formula; system; functional; shortest bond from adsorbate H to surface W [Å]; largest change in C-H bond length on adsorption [Å]; largest change in Ta-N bond length on adsorption [Å]; largest change in C-N bond length on adsorption [Å]
Ta(NMe2)5 adsorbed on W(110), with half a layer of O in threefold hollows (2×1); coverage 0.88 per nm², intact; r2SCAN+rVV10; 2.21; 0.057; 0.052; -0.030